At the r²SCAN level, FrKF2 (No. 166) ((0001) biaxial strain, ε_∥ = -3.6%, ε_⊥ = 0) shows a static dielectric constant of 6.7.
At the GGA-PBEsol level, Fr2Na3Br2Cl3 (No. 8) shows a static dielectric constant of 6.7.
According to GGA-PBEsol, MgCd2ZnS4 (No. 6) has a static dielectric constant of 8.6.
At the GGA-PBEsol level, KAuC2 (No. 131) shows a static dielectric constant of 9.6.
At the GGA-PBEsol level, RaSrSTe (No. 160) (uniaxial [0001] strain of +3%) shows a static dielectric constant of 13.7.
According to GGA-PBEsol, LiSrSb (No. 194) (remark: doubtful) has a static dielectric constant of 26.5.
According to GGA-PBEsol, BaScGaTe4 (No. 111) (in the unit cell of BaAlGaTe4) has a static dielectric constant of 11.8.
At the GGA-PBEsol level, LiAgTaNbO6 (R3) shows a static dielectric constant of 57.4.
According to GGA-PBEsol, In3Al2P2As3 (No. 44) (remark: doubtful) has a static dielectric constant of 13.9.
According to r2SCAN+D3(BJ), SiN2 (No. 205) (uniaxial [110] strain of +0.5%) has a static dielectric constant of 10.6.
At the GGA-PBEsol level, KSnBr3 (R3c) (remark: doubtful) shows a static dielectric constant of 45.0.
According to r²SCAN, Sc2S2Te (Immm) (+4.5% biaxial strain in the (100) plane, other dimensions held) has a static dielectric constant of 23.1.